HSE06 ΔSCF on r2SCAN geometries gives the O atom (of those within 4 Å) whose 1s level changes most at an O vacancy (charge +2) in a-In-Ga-O (cation ratio In:Ga = 1:2) (remark: not checked against measurements; a learned potential made the glass; without the cell's charged background, about 0.2 eV higher per unit of positive charge; some sites include a lasting rearrangement of the glass) a ΔEB(O 1s) averaged over the 16 sites with a first coordination shell of 1 In and 2 Ga, measured from the mean O value in the film without defects of 0.35 eV.

PBEsol ΔSCF on HSE06 geometries gives an O atom (bonded to 1 H at 0.96 Å and 2 Al at 1.79 to 1.81 Å; bonded to the added H; 4.3 Å into the amorphous Al2O3 from the interface) at an O vacancy with added 2 H (charge +2; 1.4 Å into the amorphous Al2O3 from the interface) in a stack of a-Al2O3/a-InGaZn4O7 stack (remark: atoms' shifts narrowly missed their lab check; one small model of the interface; includes a wider rearrangement of the stack) a core-level shift (CLS) of O 1s from its mean binding energy inside the pristine (defect-free) amorphous Al2O3 of 1.70 eV, an O 1s core-level shift in the initial-state approximation, relative to the average for atoms inside the amorphous Al2O3 in the absence of the defect of 1.13 eV and a final-state contribution to the O 1s core-level shift relative to the mean line inside defect-free amorphous Al2O3 of 0.57 eV.